cubic N4Th3Y in #221 | PET-MAD-S 1.6 (machine-learned potential) | shear modulus (Hill average): 82.49 GPa | Young's modulus (Hill average): 211.4 GPa | highest zone-centre vibration of the computed cell: 307.9 cm⁻¹ | energy of mixing from ThN and YN in the Fm-3m structure: 37.83 meV/atom | Poisson's ratio (Hill average): 0.281 | longitudinal speed of sound in a polycrystal: 5.051 km/s
R8 Ge in R-3, B substituting for Ge (site 2 of 2), 1 in 32 | r²SCAN+SOC (remark: doubtful: it includes the strain energy of another functional's geometry) | substitution energy: 1.33 eV
cubic Ag4La3Li in #229 | DFT-PBEsol | formation energy: -0.15 eV/atom
3R-MoSe2, nanosheet, number of layers: 4 | PBE+D3(BJ) (remark: doubtful) | electron affinity: 4.16 eV
tetragonal Br2CsI2KRb2 in #119 | PBEsol+D3(BJ) | formation energy: -1.89 eV/atom
Al4Sb3P in P-43m | DFT-PBEsol | formation energy: -0.19 eV/atom
E-phase NiSiTi(001) surface, film thickness 10.5 Å | DFT (LDA) | work function: 3.80 eV
WGeSi in I4mm, (100) surface, 8.1 Å film | DFT-r2SCAN (remark: doubtful: it includes the strain energy of another functional's geometry) | surface energy: 2.43 J/m2
cubic AlSb(110) surface, film thickness 13.1 Å | RPBE (remark: doubtful: it includes the strain energy of another functional's geometry) | surface energy: 0.45 J/m2
SrSi2 in P4132, Al substituting for Si, 1 in 16 | DFT-PBE (remark: doubtful) | substitution energy: 0.10 eV
orthorhombic Li4O8SeTe in #38 | SevenNet-0 (machine-learned potential) | formation energy: -1.44 eV/atom
monoclinic NbO4V in #14, neutral niobium vacancy (Vac_Nb), supercell of 36 atoms | DFT-PBEsol | density of states within about 0.4 eV of the Fermi level: 0.364 states/eV per atom | spin polarisation near the Fermi level: 79.95 % | net spin moment of the cell: 7 μB | largest spin moment on one atom: 1.173 μB
orthorhombic BaCl2F2Sr in #74 | DFT-PBE | lattice constant a: 6.081 Å | lattice constant b: 6.123 Å | lattice constant c: 14.36 Å
rhombohedral CdPbSeTe(11-20) surface in #160, film thickness 4.3 Å | r²SCAN+rVV10 | computed smallest direct gap: 2.286 eV
orthorhombic NiPtRu2 in #47 | DFT-PBEsol | formation energy: 0.12 eV/atom
rhombohedral As2BGa in #160, neutral antisite arsenic on the boron sublattice (As_B), supercell of 28 atoms | HSE06@PBE | computed widest gap near the Fermi level: 1.053 eV | computed gap between filled and empty levels: 1.053 eV
triclinic LaO8ScTa2 in #1, nitrogen dopant on an oxygen site (N_O) (site 3 of 8), 1 of 16 replaced | DFT-PBEsol | substitution energy: 5.15 eV
monoclinic Al2AsP in #8 | PET-OMat-S (machine-learned potential) | volume: 22.2 Å³/atom
ThOSe in P4/nmm, (100) surface, 8.0 Å film | DFT-PBEsol | surface energy: 1.07 J/m2
monoclinic AgHfRbTe3(001) surface in #11, film thickness 10.0 Å | LAK | computed smallest direct gap: 1.095 eV
hexagonal C2SiW in #186 | DFT-PBE | lattice constant a: 3.106 Å | lattice constant c: 11.28 Å | density: 8.318 g/cm³ | mean distance to the nearest neighbour: 1.943 Å | shortest distance between two atoms: 1.882 Å
monoclinic Ge3SSeTe in #8, silver dopant on a germanium site (Ag_Ge) (next to 3 Se and 3 Te), -1.5% biaxial strain in the (11-20) plane, 1/12 doping | PET-MAD-S 1.6 (machine-learned potential) | substitution energy: -0.33 eV
hexagonal InGaO3 in P63/mmc, (10-10) surface, 11.5 Å film | MACE-MPA-0+D3(BJ) (machine-learned potential) | surface energy: 1.19 J/m2
Ag2CuSn in P21/m, (010) surface, 9.1 Å film | DFT (LDA) | work function: 4.72 eV
monoclinic Ge3MoSi3W2 in #5 | DFT-PBE | formation energy: -0.10 eV/atom
GeSiCSn in P3m1, (11-20) surface, 3.7 Å film | DFT-PBEsol | mean distance to the nearest neighbour: 1.996 Å | distance between the film's outermost nuclei: 2.920 Å | shortest distance between two atoms: 1.776 Å
trigonal AuGaSb2Te5 in #156, neutral tellurium vacancy (V_Te) (site 4 of 5), supercell of 36 atoms | rVV10 | mean outward shift of the defect site's first shell of neighbours: -0.067 Å | largest shift of a host atom: 0.286 Å
CrB4 in Immm, (110) surface, 4.9 Å film | MACE-MPA-0 (machine-learned potential) | surface energy: 2.22 J/m2
rock-salt CHf in #225 | RPBE | density of states within about 0.2 eV of the Fermi level: 0.138 states/eV per atom
orthorhombic GeN4Si2 in #74, bismuth dopant on a germanium site (Bi_Ge), 1 of 4 replaced | GFN1-xTB (tight binding) | computed gap between filled and empty levels: 0.000 eV
TaNbN2 in Imm2, (100) surface, 5.9 Å film | DFT-PBEsol | density of states within about 0.2 eV of the Fermi level: 0.544 states/eV per atom
orthorhombic O4SiSn(100) surface in #31, film thickness 5.9 Å | DFT-PBEsol | mean distance to the nearest neighbour: 1.769 Å | distance between the film's outermost nuclei: 5.985 Å | shortest distance between two atoms: 1.639 Å